According to rVV10, the Sc_{Mo} defect (site 2 of 2) in orthorhombic Mo₂S₈TiW (space group Pmm2) (1 in 4) has an energy of substitution of -0.73 eV.

At the r2SCAN level, the Ca_{La} defect in tetragonal AgGaLa₄ (space group P4/mcc) (1 in 16) shows an a-axis length of 7.860 Å, a lattice constant c of 5.901 Å, an average of the 11 shortest interatomic distances from the doping site of 3.624 Å and a volume change per atom of 1.457 %.

At the MACE-MPA-0 (machine-learned potential) level, monoclinic AlAuSSe (space group Cm) shows a Voigt–Reuss–Hill shear modulus of 22.84 GPa, a VRH Young's modulus of 61.86 GPa, an ω_max(Γ) of the simulation cell of 399.5 cm^-1, a ΔE_mix vs. R3̄m AuAlS₂ and R3̄m AuAlSe₂ of 3.704 meV per atom, a Poisson's ratio (Voigt–Reuss–Hill average) of 0.354 and an isotropic aggregate VP of 3.963 km/s.

According to PBEsol, the Pb_{Na} defect (site 1 of 2) in weberite-type F₇GaNa₂Ni (1 in 8) (remark: not the ground state) has an energy of substitution of 2.95 eV.

According to PBEsol, a neutral P vacancy in BaScP2O8 (space group P-3m1) (36-atom cell, from the pure elements) has a defect formation energy of 14.05 eV.

According to PBEsol, the Nb_{Sn} defect in LN-type O₃SnZn (7.14% Nb) has a theoretical largest Eg near the Fermi energy of 1.372 eV and a theoretical HOMO-LUMO energy gap ΔEHL of 0.000 eV. Experimentally, undoped O3SnZn (R3c) has a band gap of 3.4 eV.

According to vdW-DF-cx, the (112̄0) surface of rhombohedral La₂Zn₂Zr₃ (space group R3m) (7.6 Å film) (remark: doubtful: it includes the strain energy of another functional's geometry) has a γ_surf of 1.51 J m-2.

According to AM05, the Crᵢ[0] defect in rhombohedral BiCrF₆ (space group R3̄) (32-atom cell) has a cell spin magnetic moment of 18 μB and a largest atomic spin magnetic moment of 3.679 μB.